Calculated properties

At the r2SCAN ΔSCF level, an O atom (of a hydroxyl; neighbours In at 2.16 Å (which has 6 O), In at 2.19 Å (6 O), In at 2.40 Å (4 O); H at 0.970 Å; 0.97 Å from the defect) at interstitial H (charge -1; as a hydroxyl; nearest metals In at 2.5 Å, In at 2.5 Å, In at 2.6 Å, In at 2.8 Å and Ga at 3.0 Å) in amorphous In-Ga mixed oxide with a molar In-to-Ga ratio of 1:1 (remark: a learned potential made the glass; metals trap two of the electrons, and in HSE06 such forms are almost never as stable as charge +1; includes a lasting rearrangement of the glass; without the cell's charged background, about 0.2 eV higher per unit of positive charge) shows an O 1s core-level shift (CLS) from the mean O binding energy in the pristine film of 1.71 eV.